Simulation summary

## TaAlB4 in Pmmm
PBE results
lowest optical phonon frequency at Γ (imaginary shown as negative): 161.0 cm⁻¹

## Cd2PI in P3m1
rev-vdW-DF2 results
lowest optical phonon frequency at Γ (imaginary shown as negative): 31.60 cm⁻¹

## antimony trisulfide (Sb2S3) in R-3m
PBE+D3(BJ) results
lowest optical phonon frequency at Γ (imaginary shown as negative): 56.14 cm⁻¹

## ordered Sc0.5In0.5N in R-3m
r2SCAN results
lowest optical phonon frequency at Γ (imaginary shown as negative): 136.4 cm⁻¹

## InGa3As2Sb2 in Pm
SevenNet-0 (machine-learned potential) results
lowest optical phonon frequency at Γ (imaginary shown as negative): 42.53 cm⁻¹

## LiMg2Pt in Fm-3m, (111) plane strained biaxially by +2%, remaining dimensions unchanged
PET-OMAD-S (machine-learned potential) results
lowest optical phonon frequency at Γ (imaginary shown as negative): 135.5 cm⁻¹

## ZrWC2 in P-6m2, +1% biaxial strain in the (0001) plane
PET-OMat-S (machine-learned potential) results
lowest optical phonon frequency at Γ (imaginary shown as negative): 133.8 cm⁻¹

## CuPt-ordered Ga0.5Al0.5As
SevenNet-l3i5 (machine-learned potential) results
lowest optical phonon frequency at Γ (imaginary shown as negative): 69.54 cm⁻¹

## HfZrWMo3 in R3m
PET-OMat-S (machine-learned potential) results
lowest optical phonon frequency at Γ (imaginary shown as negative): 126.1 cm⁻¹

## FePdNi2 in R3m
EAM (force field) results
lowest optical phonon frequency at Γ (imaginary shown as negative): 70.98 cm⁻¹

## InGaPSb in P3m1
PET-OMat-S (machine-learned potential) results
lowest optical phonon frequency at Γ (imaginary shown as negative): 38.74 cm⁻¹

## YSc4InN6 in Cm, +3.6% shear strain between [010] and [001]
r2SCAN results
lowest optical phonon frequency at Γ (imaginary shown as negative): 117.7 cm⁻¹

## HgZn5STe5 in P3m1
Stillinger-Weber (force field) results
lowest optical phonon frequency at Γ (imaginary shown as negative): 26.44 cm⁻¹

## lithium zinc thiophosphate (LiZnPS4) in I-4, under 2 GPa pressure
PBE results
lowest optical phonon frequency at Γ (imaginary shown as negative): 83.39 cm⁻¹
average high-frequency dielectric constant: 4.995
polarization-averaged long-wavelength refractive index: 2.235
birefringence (ne − no): 0.018

## Ga4P3As in P-4m2
LDA results
lowest optical phonon frequency at Γ (imaginary shown as negative): 73.65 cm⁻¹

## ordered Ge0.25Si0.75 in P3m1, in the SnSi3 lattice
PET-MAD-S 1.6 (machine-learned potential) results
lowest optical phonon frequency at Γ (imaginary shown as negative): 111.5 cm⁻¹